Computed values

formula	space group	case	functional	remark	avg. phonon-defect scattering rate (ΔM only, f = 2 THz) [ns⁻¹]	avg. phonon-defect scattering rate (ΔM only, f = 3 THz) [ns⁻¹]	avg. phonon-defect scattering rate (ΔM only, f = 4 THz) [ns⁻¹]	avg. phonon-defect scattering rate (ΔM only, f = 6 THz) [ns⁻¹]	avg. phonon-defect scattering rate (ΔM only, f = 8 THz) [ns⁻¹]	avg. phonon-defect scattering rate (ΔM only, f = 12 THz) [ns⁻¹]
3C-SiC	F-43m	V on Si's site, charge +1, no free-carrier scattering, 1e20 defects/cm³	r2SCAN + T-matrix and Boltzmann transport	this method missed its lab check on dopants that give free carriers	0.047	0.28	1.1	12	73	36